DFT results

MoSSe in P-6m2, no. 187, P(Se), 1 in 8 | PET-OMat-S+D3(BJ) (machine-learned potential) | substitution energy 0.98 eV
InGaAl2N4 in P-42m, no. 111 | r2SCAN | lattice constant a 4.557 Å | lattice constant c 4.558 Å